r2SCAN+rVV10 gives antipolar orthorhombic (Pbca) ZrO2 with Sn on 3.12% of the cation sites and uncompensated vacancies on 3.12% of the O sites (stress-free, one quasi-random Zr31SnO62 cell) (remark: not checked against measurements) a shortest axis of the pseudocubic unit cell of 5.014 Å, an intermediate axis length of the pseudocubic unit cell of 5.101 Å and a longest pseudocubic axis of 5.266 Å.

PBEsol predicts that monoclinic (P21/c) Hf0.5Zr0.5O2 with Ca on 3.12% of the cation sites and compensating vacancies on 1.56% of the O sites (clamped to the polar phase's (001) plane at -1% biaxial strain, in its own lowest orientation, one quasi-random Zr16Hf15CaO63 cell) (remark: not checked against measurements) has a shortest axis of the pseudocubic unit cell of 4.988 Å, an intermediate axis length of the pseudocubic unit cell of 5.192 Å and a longest pseudocubic axis of 5.332 Å.

PBEsol predicts that tetragonal (P42/nmc) HfO2 with Al on 12.5% of the cation sites and compensating vacancies on 3.12% of the O sites, with the dopants clustered on neighbouring sites (stress-free, Hf28Al4O62 cell) (remark: not checked against measurements; the tetragonal cell is distorted, and is tetragonal only on average) has a shortest axis of the pseudocubic unit cell of 5.017 Å, an intermediate axis length of the pseudocubic unit cell of 5.038 Å and a longest pseudocubic axis of 5.189 Å.

r2SCAN+rVV10 predicts that Be-doped tetragonal (P42/nmc) ZrO2 with Be on 3.12% of cation sites and compensating vacancies on 1.56% of O sites (clamped to the polar phase's (111) plane at 0% biaxial strain, in its own lowest orientation, one quasi-random Zr31BeO63 cell) (remark: not checked against measurements) has a shortest axis of the pseudocubic unit cell of 5.074 Å, an intermediate axis length of the pseudocubic unit cell of 5.084 Å and a longest pseudocubic axis of 5.195 Å.

LDA gives orthorhombic Pca2₁ Hf0.5Zr0.5O2 (clamped to the polar phase's (111) plane at -3% biaxial strain, in its own lowest orientation, one quasi-random Hf16Zr16O64 cell) (remark: not checked against measurements) a shortest axis of the pseudocubic unit cell of 4.953 Å, an intermediate axis length of the pseudocubic unit cell of 4.963 Å and a longest pseudocubic axis of 5.127 Å.

LDA gives HfO2:Nb,N (Pbcn, Nb cation fraction 12.5%, N anion fraction 6.25%) (stress-free, one quasi-random Hf28Nb4O60N4 cell) (remark: not checked against measurements) a shortest axis of the pseudocubic unit cell of 4.870 Å, an intermediate axis length of the pseudocubic unit cell of 5.127 Å and a longest pseudocubic axis of 5.644 Å.

r²SCAN gives 12.5 cat% Si-doped t-HfO2 (P42/nmc) with dopants filling, one after another, neighboring cation layers normal to the polar-phase a axis (stress-free, Hf28Si4O64 cell) (remark: not checked against measurements; the tetragonal cell is distorted, and is tetragonal only on average) a shortest axis of the pseudocubic unit cell of 5.055 Å, an intermediate axis length of the pseudocubic unit cell of 5.081 Å and a longest pseudocubic axis of 5.150 Å.

r²SCAN predicts that tetragonal P42/nmc HfO2 with Y and Ta substituting 12.5% and 12.5% of the cations, respectively (stress-free, one quasi-random Hf24Y4Ta4O64 cell) (remark: not checked against measurements) has a shortest axis of the pseudocubic unit cell of 5.094 Å, an intermediate axis length of the pseudocubic unit cell of 5.107 Å and a longest pseudocubic axis of 5.190 Å.

r2SCAN+rVV10 predicts that C-doped antipolar orthorhombic Pbca ZrO2 with 12.5% of the cation sites occupied by C (stress-free, one quasi-random Zr28C4O64 cell) (remark: not checked against measurements) has a shortest axis of the pseudocubic unit cell of 5.026 Å, an intermediate axis length of the pseudocubic unit cell of 5.124 Å and a longest pseudocubic axis of 5.288 Å.

r²SCAN gives antipolar orthorhombic (Pbca) HfO2 with Ca on 3.12% of the cation sites and compensating vacancies on 1.56% of the O sites (clamped to the polar phase's (001) plane at -3% biaxial strain, in its own lowest orientation, one quasi-random Hf31CaO63 cell) (remark: not checked against measurements) a shortest axis of the pseudocubic unit cell of 4.883 Å, an intermediate axis length of the pseudocubic unit cell of 5.093 Å and a longest pseudocubic axis of 5.285 Å.

HSE06 gives tetragonal P42/nmc ZrO2 with Lu and Ta substituting 3.12% and 3.12% of the cations, respectively (stress-free, one quasi-random Zr30LuTaO64 cell) (remark: not checked against measurements) a shortest axis of the pseudocubic unit cell of 5.076 Å, an intermediate axis length of the pseudocubic unit cell of 5.079 Å and a longest pseudocubic axis of 5.206 Å.

r2SCAN+rVV10 predicts that antipolar orthorhombic (Pbca) HfO2 with Zr on 25% of the cation sites, with the dopants filling adjacent cation planes in turn, normal to the polar phase's c axis (stress-free, Hf24Zr8O64 cell) has a shortest axis of the pseudocubic unit cell of 5.002 Å, an intermediate axis length of the pseudocubic unit cell of 5.057 Å and a longest pseudocubic axis of 5.229 Å.

r2SCAN+rVV10 gives antipolar orthorhombic (Pbca) ZrO2 with Si on 6.25% of the cation sites and uncompensated vacancies on 1.56% of the O sites (stress-free, one quasi-random Zr30Si2O63 cell) (remark: not checked against measurements) a shortest axis of the pseudocubic unit cell of 5.023 Å, an intermediate axis length of the pseudocubic unit cell of 5.089 Å and a longest pseudocubic axis of 5.238 Å.

PBEsol gives monoclinic (P21/c) HfO2 with Sn on 6.25% of the cation sites (clamped to the polar phase's (111) plane at 0% biaxial strain, in its own lowest orientation, one quasi-random Hf30Sn2O64 cell) (remark: not checked against measurements) a shortest axis of the pseudocubic unit cell of 5.047 Å, an intermediate axis length of the pseudocubic unit cell of 5.162 Å and a longest pseudocubic axis of 5.392 Å.

r2SCAN+rVV10 predicts that Mg-doped tetragonal (P42/nmc) Hf0.5Zr0.5O2 with Mg on 3.12% of cation sites and compensating vacancies on 1.56% of O sites (clamped to the polar phase's (001) plane at -2% biaxial strain, in its own lowest orientation, one quasi-random Zr16Hf15MgO63 cell) (remark: not checked against measurements) has a shortest axis of the pseudocubic unit cell of 4.937 Å, an intermediate axis length of the pseudocubic unit cell of 5.137 Å and a longest pseudocubic axis of 5.193 Å.

r2SCAN+rVV10 predicts that vacancy-compensated Sr-doped Pca2₁ ZrO2, Sr on 3.12% of cation sites and vacancies on 1.56% of O sites (clamped to the polar phase's (001) plane at +2% biaxial strain, in its own lowest orientation, one quasi-random Zr31SrO63 cell) (remark: not checked against measurements) has a shortest axis of the pseudocubic unit cell of 5.010 Å, an intermediate axis length of the pseudocubic unit cell of 5.167 Å and a longest pseudocubic axis of 5.387 Å.